Computed values

At the transition-state theory on HSE06-D3(BJ)//r2SCAN+rVV10 level, the reaction Ge2H6(g) → Ge2H5* + H* (dissociative adsorption) at two neighbouring rebonded atoms at a step's foot (bare Si and bare Si) on otherwise H-covered Si(001)-2×1 with rebonded SB steps (4.73 nm² cell) (remark: r2SCAN+rVV10 missed its lab check on barriers; the saddle may be that of another motion) shows a log k (base 10, s⁻¹) referenced to the adsorbed state, T = 1000 °C of 11.8.
At the transition-state theory on ωB97M-V//r2SCAN+rVV10 level, the reaction O-H* + HfCl4 → O-HfCl3* + HCl (first ligand exchange) on amorphous SiO2 with 4.1×10¹⁴ OH/cm² (A = 1.45 nm² per surface cell) (remark: r2SCAN+rVV10 missed its lab check on barriers; one patch of a glass that a learned potential made; the products lie above the transition state; the reference surface relaxed to a lower form) shows a log k (base 10, s⁻¹) referenced to the adsorbed state, T = 100 °C of 4.3, a log k (base 10, s⁻¹) referenced to the adsorbed state, T = 200 °C of 6.0, a log k (base 10, s⁻¹) referenced to the adsorbed state, T = 300 °C of 7.2 and a log k (base 10, s⁻¹) referenced to the adsorbed state, T = 400 °C of 8.0.
At the transition-state theory on r2SCAN+rVV10 level, the reaction Br* + H* → HBr(g) (recombinative desorption) at an adatom and the nearest rest atom (Si-Br and Ge-H) on otherwise adsorbate-free Si(111)-2×2 with adatoms (A = 1.54 nm² per surface cell) (remark: this method missed its lab check on barriers; the products lie above the transition state; the saddle may be that of another motion) shows a log10 k (k in s⁻¹) at 400 °C of -0.4, a log10 k (k in s⁻¹) at 600 °C of 2.8, a log10 k (k in s⁻¹) at 800 °C of 4.8 and a log10 k (k in s⁻¹) at 1000 °C of 6.1.